DFT results

CsKAuSb [P21/m] was studied in r²SCAN, where its conduction-band effective mass equals 0.43 m0. Within mBEEF, BaOBr [C2/m] (remark: doubtful) is found to have a conduction-band effective mass of 1.25 m0. Rb5KO2Te [P4/mmm] was studied in HISS, where its conduction-band effective mass equals 0.55 m0. Mg6SnO8 [Fm-3m] was studied in LDA+U, where its conduction-band effective mass equals 0.34 m0.